At the LAK on r2SCAN geometries level, a Zn atom (bonded to 4 O; 3.65 Å from the defect) at an O vacancy holding one H (charge +1; as H on metal; the missing O was bonded to 1 Ga and 2 Zn; nearest metals Zn at 1.9 Å, Zn at 2.1 Å, Ga at 2.1 Å, Zn at 2.8 Å and In at 3.3 Å) in amorphous InGaZnO₄ (a-InGaZnO₄) (remark: such values missed their lab check; a learned potential made the glass; includes a lasting rearrangement of the glass) shows a zinc-67 quadrupolar coupling C_Q of -24.3 MHz.